Computed values

DFT-PBEsol gives Zr8Si7Ge (C2/m) a formation enthalpy of -0.65 eV/atom.
DFT-PBE predicts that orthorhombic CdNiLaSi (Cmmm) has a formation enthalpy of -0.50 eV/atom.
DFT (LDA) predicts that trigonal Ga3PAsSb (P3m1) has a formation enthalpy of -0.24 eV/atom.
rVV10 predicts that Hf3VN4 (Imm2) (remark: doubtful: it includes the strain energy of another functional's geometry) has a formation enthalpy of -1.49 eV/atom.